Simulation summary

The recoil ejection of Hf from the surface of originally bare monoclinic HfO2(-111) on which O has been replaced by 2 Br at 3.1 per nm² (kick along the outward normal to the Hf atom, which has 5 Hf-O and 2 Hf-Br bonds to the surface and lies 2.43 Å below the highest atom, 1.31 nm² cell at 0 K, one trajectory after a recoil of 18.24 eV, the departing fragment being the kicked atoms with any ligands that hung on them, less any that have broken away) was studied in r²SCAN molecular dynamics (remark: may be off, as the trajectory didn't conserve energy well), where its restoring force on the departing fragment at 172.72 fs equals 2.44 eV/Å, its restoring force on the departing fragment at 271.72 fs equals -3.93 eV/Å, its restoring force on the departing fragment at 316.24 fs equals 1.15 eV/Å and its restoring force on the departing fragment at 365.6 fs equals -0.78 eV/Å.